{"compound": "ZnMn₂WN₄", "space_group": "I-4", "system": "temperature: 300, mass of: W, mass: 140.0", "method": "Boltzmann equation in the hybrid HSE06, with W's mass set to 140", "remark": "without scattering by spins", "direction-averaged lattice thermal conductivity κ_lat at room temperature from the HSE06 phonon BTE with one element's atomic mass altered [W m⁻¹ K⁻¹]": 32.93, "largest eigenvalue of the κl tensor at room temperature (Peierls–Boltzmann equation, HSE06, mass of one species rescaled) [W m⁻¹ K⁻¹]": 33.49, "lattice thermal conductivity along the least conductive direction at room temperature (BTE, HSE06, atomic mass of one element changed) [W m⁻¹ K⁻¹]": 31.79, "κph along the most conductive direction divided by κph along the least conductive at room temperature (Peierls–Boltzmann equation, HSE06, one element's mass artificially changed)": 1.05, "average isotopically pure lattice thermal conductivity at room temperature (BTE, HSE06, atomic mass of one element changed) [W m⁻¹ K⁻¹]": 34.16, "lattice thermal conductivity along the a axis at room temperature from the Boltzmann transport equation using HSE06, with the mass of one element altered [W m⁻¹ K⁻¹]": 33.49}
{"compound": "PtSiS", "space_group": "Pca2₁", "system": "temperature: 300, mass of: Si, mass: 72.6", "method": "Boltzmann equation in the hybrid HSE06, with Si's mass set to 72.6", "direction-averaged lattice thermal conductivity κ_lat at room temperature from the HSE06 phonon BTE with one element's atomic mass altered [W m⁻¹ K⁻¹]": 30.86, "largest eigenvalue of the κl tensor at room temperature (Peierls–Boltzmann equation, HSE06, mass of one species rescaled) [W m⁻¹ K⁻¹]": 36.47, "lattice thermal conductivity along the least conductive direction at room temperature (BTE, HSE06, atomic mass of one element changed) [W m⁻¹ K⁻¹]": 23.68, "κph along the most conductive direction divided by κph along the least conductive at room temperature (Peierls–Boltzmann equation, HSE06, one element's mass artificially changed)": 1.54, "average isotopically pure lattice thermal conductivity at room temperature (BTE, HSE06, atomic mass of one element changed) [W m⁻¹ K⁻¹]": 31.64, "HSE06-BTE average phonon linewidth normalized by frequency at room temperature with mass substitution on one element [%]": 0.25}
{"compound": "GeSi", "space_group": "R-3m", "system": "temperature: 300, mass of: Si, mass: 7.0", "method": "Boltzmann equation in the hybrid HSE06, with Si's mass set to 7", "direction-averaged lattice thermal conductivity κ_lat at room temperature from the HSE06 phonon BTE with one element's atomic mass altered [W m⁻¹ K⁻¹]": 120.54, "largest eigenvalue of the κl tensor at room temperature (Peierls–Boltzmann equation, HSE06, mass of one species rescaled) [W m⁻¹ K⁻¹]": 122.96, "lattice thermal conductivity along the least conductive direction at room temperature (BTE, HSE06, atomic mass of one element changed) [W m⁻¹ K⁻¹]": 115.70, "κph along the most conductive direction divided by κph along the least conductive at room temperature (Peierls–Boltzmann equation, HSE06, one element's mass artificially changed)": 1.06, "average isotopically pure lattice thermal conductivity at room temperature (BTE, HSE06, atomic mass of one element changed) [W m⁻¹ K⁻¹]": 201.85, "HSE06-BTE average phonon linewidth normalized by frequency at room temperature with mass substitution on one element [%]": 0.16}
{"compound": "delafossite CuAlO2", "space_group": "R-3m", "system": "temperature: 300, grain: 20, mass of: Cu, mass: 254.0", "method": "Boltzmann equation in the hybrid HSE06, with Cu's mass set to 254", "direction-averaged lattice thermal conductivity κ_lat at room temperature from the HSE06 phonon BTE with one element's atomic mass altered [W m⁻¹ K⁻¹]": 57.06, "largest eigenvalue of the κl tensor at room temperature (Peierls–Boltzmann equation, HSE06, mass of one species rescaled) [W m⁻¹ K⁻¹]": 69.93, "lattice thermal conductivity along the least conductive direction at room temperature (BTE, HSE06, atomic mass of one element changed) [W m⁻¹ K⁻¹]": 50.62, "κph along the most conductive direction divided by κph along the least conductive at room temperature (Peierls–Boltzmann equation, HSE06, one element's mass artificially changed)": 1.38, "average isotopically pure lattice thermal conductivity at room temperature (BTE, HSE06, atomic mass of one element changed) [W m⁻¹ K⁻¹]": 60.05, "HSE06-BTE average phonon linewidth normalized by frequency at room temperature with mass substitution on one element [%]": 0.85}